{"formula": "2H-WSe2:Mn (P63/mmc, [Mn] = 6.7×10²⁰ cm⁻³, 4.17% of W sites)", "case": "bulk layered host, neutral dopants in periodic supercell geometry, lattice held at undoped r2SCAN+rVV10 values, site sym. mm2, w/o SOC", "xc": "r2SCAN on r2SCAN+rVV10 geometries", "remark": "not checked against measurements; another form is close in energy, and other methods may prefer it; the valence band edge is ill-defined", "calculated Ē_IB,maj − E_VBM of the lowest in-gap impurity band [eV]": 0.27, "calculated minimum energy of the lowest spin-majority impurity band in the band gap, measured from the valence band maximum [eV]": 0.19, "calculated top of the lowest majority-spin impurity-derived gap band above Ev [eV]": 0.30, "degree of filling of the lowest majority-spin impurity band in the forbidden gap [%]": 100, "percentage of the lowest majority-spin impurity band in the gap residing on Mn [%]": 12, "Mn-neighbor weight of the lowest impurity band in the majority-spin gap [%]": 14}
{"formula": "amorphous oxide with a metal composition of In:Ga:Zn = 3:2:1", "case": "Ga atom (neighbours O at 1.83, 1.88 and 1.89 Å; H at 1.58 Å; nearest metal In at 3.07 Å; 1.58 Å from the defect) at an O vacancy holding two H (charge 0; as two H on metals; the missing O was bonded to 2 In and 2 Ga; nearest metals Ga at 1.6 Å, Ga at 1.9 Å, In at 2.9 Å, In at 3.4 Å and In at 3.5 Å)", "xc": "r2SCAN ΔSCF", "remark": "not checked against measurements; a learned potential made the glass; includes a lasting rearrangement of the glass", "Ga 2p core-level binding energy shift relative to the Ga average in the defect-free film [eV]": 0.12}